1. amorphous indium gallium oxide with an atomic In:Ga ratio of 1:1, Ga atom (bonded to 4 O at 1.82 to 1.96 Å), defect-free, quenched sample 3: r2SCAN meta-GGA (remark: such values missed their lab check; a learned potential made the glass; the sign means little, as η is near 1) ⁷¹Ga quadrupole coupling constant (C_Q) 23.3 MHz, electric-field-gradient (EFG) asymmetry η 0.93
2. amorphous InGaZnO4, Ga atom (with a share of the trapped electrons; neighbours O at 1.86, 1.89 and 1.91 Å; nearest metal Ga at 2.71 Å; 1.53 Å from the defect) at an O vacancy (charge 0; the missing O was bonded to 1 In, 2 Ga and 1 Zn; nearest metals Ga at 1.5 Å, Ga at 1.7 Å, Zn at 2.2 Å, In at 2.4 Å and Ga at 3.5 Å): LAK on r2SCAN geometries (remark: such values missed their lab check; a learned potential made the glass) ⁷¹Ga quadrupole coupling constant (C_Q) -8.8 MHz, electric-field-gradient (EFG) asymmetry η 0.63
3. amorphous Ga₂O₃, Ga atom (bonded to 5 O; 2.53 Å from the defect) at an O vacancy holding one H (charge +1; as H on metal; the missing O was bonded to 3 Ga; nearest metals Ga at 1.7 Å, Ga at 2.5 Å, Ga at 2.6 Å, Ga at 3.6 Å and Ga at 3.6 Å): HSE06 on r2SCAN geometries (remark: such values missed their lab check; a learned potential made the glass; includes a lasting rearrangement of the glass) ⁷¹Ga quadrupole coupling constant (C_Q) 25.2 MHz
4. a-In–Ga–Zn–O with cation ratio In:Ga:Zn = 1:3:2, Ga atom (bonded to 4 O; 2.63 Å from the defect) at an O vacancy holding one H (charge -1; as H on metal; the missing O was bonded to 1 In and 3 Ga; nearest metals Ga at 1.8 Å, Ga at 2.2 Å, In at 2.2 Å, Ga at 2.4 Å and Ga at 3.0 Å): HSE06 on r2SCAN geometries (remark: such values missed their lab check; a learned potential made the glass; metals trap two of the electrons, and in HSE06 such forms are almost never as stable as charge +1; includes a lasting rearrangement of the glass) ⁷¹Ga quadrupole coupling constant (C_Q) 14.9 MHz
5. a-In–Ga–Zn–O with cation ratio In:Ga:Zn = 1:3:6, Ga atom (bonded to 4 O; 3.18 Å from the defect) at interstitial H (charge -1; as H on metal; nearest metals Zn at 1.7 Å, In at 1.9 Å, Zn at 2.8 Å, Zn at 2.9 Å and Zn at 3.2 Å): HSE06 on r2SCAN geometries (remark: such values missed their lab check; a learned potential made the glass; usually not the lowest form at this charge) ⁷¹Ga quadrupole coupling constant (C_Q) -9.3 MHz
6. amorphous indium gallium oxide with an atomic In:Ga ratio of 1:5, Ga atom (bonded to 4 O at 1.79 to 1.90 Å), defect-free, quenched sample 1: r2SCAN meta-GGA (remark: such values missed their lab check; a learned potential made the glass) ⁷¹Ga quadrupole coupling constant (C_Q) -22.8 MHz, electric-field-gradient (EFG) asymmetry η 0.40
7. a-In–Ga–Zn–O with cation ratio In:Ga:Zn = 2:2:1, Ga atom (bonded to 5 O; 3.93 Å from the defect) at interstitial H (charge -1; as H on metal; nearest metals Zn at 1.6 Å, In at 1.9 Å, In at 3.0 Å, Zn at 3.3 Å and Zn at 3.3 Å): LAK on r2SCAN geometries (remark: such values missed their lab check; a learned potential made the glass; usually not the lowest form at this charge; includes a lasting rearrangement of the glass) ⁷¹Ga quadrupole coupling constant (C_Q) -5.1 MHz